Task: estimate the r2SCAN meta-GGA result for Sc at infinite dilution in tau-Ta₂Ni₂₁B₆ (remark: it replaces Ta).
Answer: dissolution energy at saturation -0.03 eV and ΔV 1.7 Å³ per solute atom

Q: What does r2SCAN meta-GGA give for Zn at infinite dilution in B1 HfN (remark: it replaces Hf)?
A: The dissolution energy at saturation is 2.08 eV and the ΔV is -1.8 Å³ per solute atom.

Task: estimate the r2SCAN meta-GGA result for Cu at infinite dilution in AlB2-type HfB₂ (remark: it replaces B).
Answer: dissolution energy at saturation 1.14 eV and ΔV 9.3 Å³ per solute atom

Task: estimate the r2SCAN meta-GGA result for Cu at infinite dilution in EuCo₂As₂ (I4/mmm) (remark: it replaces Co).
Answer: dissolution energy at saturation 0.35 eV and ΔV 2.9 Å³ per solute atom

Q: What does r2SCAN meta-GGA give for Sn at infinite dilution in EuCdPb (P6₃mc) (remark: it replaces Pb)?
A: The dissolution energy at saturation is 0.02 eV and the ΔV is -4.3 Å³ per solute atom.

Q: What does r2SCAN meta-GGA give for As at infinite dilution in β-CoAl (remark: it replaces Al)?
A: The dissolution energy at saturation is 1.02 eV and the ΔV is 1.2 Å³ per solute atom.

Task: estimate the r2SCAN meta-GGA result for In at infinite dilution in Mo₃S₄ (R-3) (remark: it replaces S).
Answer: dissolution energy at saturation 0.39 eV and ΔV 1.8 Å³ per solute atom

Task: estimate the r2SCAN meta-GGA result for dilute C_{Ge} in La₂Zn₆Ge₃ (P-62m).
Answer: dissolution energy at saturation 2.64 eV and ΔV -11.9 Å³ per solute atom

Task: estimate the r2SCAN meta-GGA result for Ge at infinite dilution in L12 TiAl₃ (remark: it replaces Al).
Answer: dissolution energy at saturation 0.62 eV and ΔV 0.0 Å³ per solute atom

Q: What does r2SCAN meta-GGA give for dilute B_{Si} in Y₈Si₁₁ (Imm2)?
A: The dissolution energy at saturation is 0.58 eV and the ΔV is -8.3 Å³ per solute atom.

Q: What does r2SCAN meta-GGA give for Rh at infinite dilution in Ce₃In (Pm-3m) (remark: it replaces Ce)?
A: The dissolution energy at saturation is 1.19 eV, the ΔV is -25.3 Å³ per solute atom and the magnetic moment m of the solute is -0.1 Bohr magnetons.

Task: estimate the r2SCAN meta-GGA result for a dilute Sb solute in DyTiGe (P4/nmm) (remark: it replaces Ge).
Answer: dissolution energy at saturation 0.14 eV and ΔV 7.2 Å³ per solute atom

Q: What does r2SCAN meta-GGA give for Sn at infinite dilution in theta-TaN (remark: it replaces Ta)?
A: The dissolution energy at saturation is 3.96 eV and the ΔV is 4.6 Å³ per solute atom.

Q: What does r2SCAN+rVV10 give for a dilute Te solute in CaMnBi2 (P4/nmm) (remark: it replaces Bi)?
A: The dissolution energy at saturation is 1.06 eV and the ΔV is -0.8 Å³ per solute atom.

Task: estimate the r2SCAN meta-GGA result for dilute O_{N} in δ1-MoN.
Answer: dissolution energy at saturation 1.63 eV and ΔV 3.0 Å³ per solute atom

Q: What does r2SCAN meta-GGA give for Sn at infinite dilution in YNi₂Al₃ (P6/mmm) (remark: it replaces Al)?
A: The dissolution energy at saturation is 0.96 eV and the ΔV is 7.2 Å³ per solute atom.